Crystal, Space group, System, Method, Vacuum work function [eV]
hexagonal Sc3Zr2Sb3, P63/mcm, (0001) slab, r²SCAN, 3.01